Computed values

Calculations on Y₂CdGa₃Ge [P2₁/m] with r2SCAN yield a total magnetic moment per atom of 0.00 μB per atom.

Calculations on Ti₃Mo₂Tc₂ [I4/mmm] with r2SCAN yield a total magnetic moment per atom of 0.00 μB per atom.